crystal	space group	method	remark	result
triclinic C14H13AgN2O10	P-1, No. 2	hybrid DFT (HSE06)	-	calculated band gap 3.56 eV
triclinic C12H18Cl3NO2Si2Ti	P-1, No. 2	r2SCAN+rVV10	-	mean Bader basin volume (N) 17.8 Å³; mean Bader basin volume (H) 6.9 Å³; mean Bader basin volume (Ti) 9.2 Å³; mean Bader basin volume (Si) 4.2 Å³; mean Bader basin volume (C) 12.7 Å³; mean Bader basin volume (O) 14.2 Å³
hexagonal Re4Zr9P	P63/mmc, No. 194	DFT (r2SCAN)	-	mean Bader charge (Zr) 0.97 e; mean Bader charge (Re) -1.65 e; mean Bader charge (P) -2.15 e
tetragonal Ga3CuY	I-4m2, No. 119	DFT (r2SCAN)	-	interband ε2 (0.5 eV) 40; interband ε2 (0.75 eV) 24; interband ε2 (1 eV) 26; interband ε2 (1.25 eV) 27; interband ε2 (1.5 eV) 28; interband ε2 (2 eV) 21
Tl4Mg3SnF12	Im-3m	DFT (r2SCAN)	-	electrons per atom (filled shells, Tl 6s) 1.9; band centre from the valence band top (filled shells, Tl 6s) -3.19 eV; electrons per atom (filled shells, Tl 6p) 0.5; band centre from the valence band top (filled shells, Tl 6p) -4.26 eV; electrons per atom (filled shells, Sn 5s) 1.7; band centre from the valence band top (filled shells, Sn 5s) -3.04 eV
monoclinic NiSr3TlO6	C2/c, No. 15	r2SCAN+U shifted to the HSE06 gap	-	refractive index at long wavelengths 2.11; electronic permittivity 4.47; refractive index at 589 nm 2.22; birefringence at long wavelengths 0.222; birefringence at 589 nm 0.279; onset of direct absorption at 1 per μm 2.56 eV
monoclinic Ru2ScSr6O12	C2/m, No. 12	DFT (r2SCAN)	-	quadrupole coupling size (Ru) 49.1 MHz; highest NQR line (Ru) 13.4 MHz
monoclinic GaAgLiBr5	C2/c, No. 15	r2SCAN+rVV10 shifted to the HSE06 gap	-	onset of direct absorption at 1 per μm 4.00 eV; calculated onset above band gap 0.12 eV; onset of direct absorption at 10 per μm 4.64 eV; direct absorption at 589 nm 0.00 per μm; efficiency of an ideal solar cell 0.5 μm thick by direct absorption 0.1 %
W3O8	Pbam	r2SCAN+U	-	states at the Fermi level per eV per atom of its element (W 5d) 0.18; states at the Fermi level per eV per atom of its element (O 2p) 0.024
tetragonal PdRh9Mn2	P4/mmm, No. 123	DFT (r2SCAN)	-	net moment 0.00 μB per atom
orthorhombic AgBa2Sb	Amm2, No. 38	r2SCAN+rVV10	-	sunlight absorbed by an opaque piece 62 %; daylight through a 10 nm film 45 %; width of hyperbolic range 0.00 eV; mean interband ε2 from 800 to 2500 nm 10
ScHf7Zr2	Cmmm	DFT (r2SCAN)	-	permittivity at 633 nm (ε1) -0.50; permittivity at 633 nm (ε2) 21
tetragonal Au2PtRh	P4mm, No. 99	DFT (r2SCAN)	-	energy of formation 0.05 eV per atom
monoclinic Mo2HfO8	C2/c, No. 15	r2SCAN shifted to the HSE06 gap	-	refractive index at long wavelengths 2.18; electronic permittivity 4.73; refractive index at 589 nm 2.24; birefringence at long wavelengths 0.155; birefringence at 589 nm 0.173; Abbe number 25
tetragonal SnIn2La	P4/mmm, No. 123	DFT (r2SCAN)	-	states at the Fermi level 0.49 per eV per atom
monoclinic Cd3PI2Br	Pm, No. 6	r2SCAN+rVV10	-	energy above hull 32 meV/atom; cohesive energy 2.26 eV/atom; density 4.89 g/cm³; formation energy with spin-orbit coupling -0.548 eV/atom
triclinic C19H18ClNO	P-1, No. 2	r2SCAN+rVV10	-	electron density of states mass 9.5 m_e; effective density of conduction states at 300 K 7.4e+20 per cm³; distance to the next conduction band 0.02 eV; hole mass 8.7 m_e; hole density of states mass 6.4 m_e; effective density of valence states at 300 K 4.1e+20 per cm³
nowackiite (Zn3Cu6As4S12)	-	DFT (r2SCAN)	-	electrons per atom (filled shells, As 4p) 2.8; electrons per atom (filled shells, S 3p) 4.8; band centre from the valence band top (filled shells, S 3p) -4.37 eV
La2Ga3Ge	Pmm2	DFT (r2SCAN)	-	mean Bader charge (La) 1.42 e; mean Bader charge (Ga) -0.60 e; mean Bader charge (Ge) -1.04 e
monoclinic InPd6Sr2Sb	C2/m, No. 12	DFT (r2SCAN)	-	colour CIELAB (L*) 78; colour CIELAB (a*) 0.00; colour CIELAB (b*) 0.00; colour CIELAB (C*) 1
monoclinic C7H13CoN6	P21/m, No. 11	r2SCAN+rVV10	-	field gradient Vzz (Co) 1.20 ×10²¹ V/m²; field gradient's asymmetry (Co) 0.66; quadrupole coupling size (Co) 12.2 MHz; highest NQR line (Co) 2.50 MHz
monoclinic SnBi2F8	C2/m, No. 12	DFT (r2SCAN)	elastically unstable	density 7.21 g/cm³
cubic Ga3IrSc	Pm-3m, No. 221	DFT (r2SCAN)	-	permittivity at 633 nm (ε1) 5.9; permittivity at 633 nm (ε2) 18
cubic ZnMg31O32	Pm-3m, No. 221	DFT (r2SCAN)	-	field gradient Vzz (Zn) 0.00 ×10²¹ V/m²